DFT results

* Li₂CGe (space group P6₃/mmc): AM05 formation energy 0.79 eV per atom
* Zr₂Fe (space group I4/mcm): PBEsol formation energy -0.18 eV per atom